First-principles data

## SiO2/4H-SiC stack with (0001) and (000-1) interfaces, model's 5 C atoms bonded to three Si and one H in the 4H-SiC in a stack
PBEsol on HSE06 geometries results
remark: atoms' shifts narrowly missed their lab check; one small model of the interface
mean initial-state C 1s binding-energy shift (relative to the mean line inside the 4H-SiC): -0.07 eV
lowest initial-state C 1s binding-energy shift (relative to the mean line inside the 4H-SiC): -0.29 eV
highest initial-state C 1s binding-energy shift (relative to the mean line inside the 4H-SiC): 0.54 eV